We ran DFT-r2SCAN on Au migration by the vacancy mechanism in NbSi2 (P6222) (on Nb's site, paired with a vacancy of Nb) (remark: not checked against measurements) and found that its solute-vacancy binding energy (positive if they attract) is 0.36 eV.

We ran optB86b-vdW on r2SCAN geometries on copper diffusion via vacancies in gold dialuminide (Fm-3m, No. 225) (replacing aluminum, with an aluminum-site vacancy as its partner) (remark: not checked against measurements) and found that its solute-vacancy binding energy (positive if they attract) is 0.06 eV.

When iridium diffusion via vacancies in titanium carbosilicide (P6_3/mmc, No. 194) (replacing silicon, with a silicon-site vacancy as its partner) is calculated with RPBE on r2SCAN geometries (remark: not checked against measurements; the host rearranges differently round the pair and the lone vacancy), the solute-vacancy binding energy (positive if they attract) is 0.04 eV.

We ran RPBE on r2SCAN geometries on Ca migration by the vacancy mechanism in Ni2Al3 (P-3m1) (on Al's site, paired with a vacancy of Al) (remark: not checked against measurements; the host rearranges differently round the pair and the lone vacancy) and found that its solute-vacancy binding energy (positive if they attract) is 2.11 eV.

We ran DFT-r2SCAN on bismuth diffusion via vacancies in tantalum(III) nitride (P-6m2, No. 187) (replacing nitrogen, with a nitrogen-site vacancy as its partner) (remark: not checked against measurements; a structure wasn't relaxed in its final electronic state) and found that its solute-vacancy binding energy (positive if they attract) is 0.57 eV.

We ran optB86b-vdW on r2SCAN geometries on indium diffusion via vacancies in titanium disilicide (Cmcm, No. 63) (substituting for Si, with an Si vacancy partner, cell setting a < c < b) (remark: not checked against measurements) and found that its solute-vacancy binding energy (positive if they attract) is 0.21 eV.

We ran DFT-r2SCAN on bismuth diffusion via vacancies in copper dialuminide (I4/mcm, No. 140) (replacing aluminum, with an aluminum-site vacancy as its partner) (remark: not checked against measurements) and found that its solute-vacancy binding energy (positive if they attract) is 0.68 eV.

When silver diffusion via vacancies in niobium(III) nitride (P-6m2, No. 187) (replacing niobium, with a niobium-site vacancy as its partner) is calculated with PBEsol on r2SCAN geometries (remark: not checked against measurements), the solute-vacancy binding energy (positive if they attract) is 0.41 eV.

When niobium diffusion via vacancies in ruthenium monosilicide (Pm-3m, No. 221) (replacing ruthenium, with a ruthenium-site vacancy as its partner) is calculated with optB86b-vdW on r2SCAN geometries (remark: not checked against measurements; may not be converged with the cell's size), the solute-vacancy binding energy (positive if they attract) is -0.06 eV.

When Sn migration by the vacancy mechanism in Nb2N (P-31m) (on Nb's site, paired with a vacancy of Nb) is calculated with DFT-r2SCAN (remark: not checked against measurements; the host rearranges differently round the pair and the lone vacancy), the solute-vacancy binding energy (positive if they attract) is 0.65 eV.

When osmium diffusion via vacancies in AlSc (Pm-3m, No. 221) (replacing aluminum, with an aluminum-site vacancy as its partner) is calculated with optB86b-vdW on r2SCAN geometries (remark: not checked against measurements), the solute-vacancy binding energy (positive if they attract) is 0.15 eV.

When germanium diffusion via vacancies in niobium trialuminide (I4/mmm, No. 139) (replacing aluminum, with an aluminum-site vacancy as its partner) is calculated with optB86b-vdW on r2SCAN geometries (remark: not checked against measurements), the solute-vacancy binding energy (positive if they attract) is 0.36 eV.